DFT results

Within r²SCAN, rhombohedral GaAl3SbAs3 (R3m) (-3.6% strain along the [1-100] axis, no transverse cell relaxation) is found to have an energy relative to the unstrained structure of 13.71 meV/atom and a σ_uniaxial (tensile > 0) of -5.124 GPa. orthorhombic ThTeF2 (Pmmn) (-0.8% uniaxial strain parallel to [001]) was studied in OFR2, where its energy relative to the unstrained structure equals 0.346 meV/atom and its σ_uniaxial (tensile > 0) equals -0.635 GPa. Within OFR2, orthorhombic ordered InP0.8Sb0.2 (Imm2) (biaxial ε∥ = -2.4%, (100) plane) is found to have an energy relative to the unstrained structure of 13.32 meV/atom and a ⟨σ∥⟩ (tension positive) of -2.904 GPa. tetragonal Mg3Cu2In (P4/mmm) (+1.5% biaxial strain parallel to (001), zero out-of-plane strain) was studied in r²SCAN (remark: doubtful: the k-mesh, or the interpolation on it, may be too coarse), where its energy relative to the unstrained structure equals 3.830 meV/atom and its ⟨σ∥⟩ (tension positive) equals 1.922 GPa.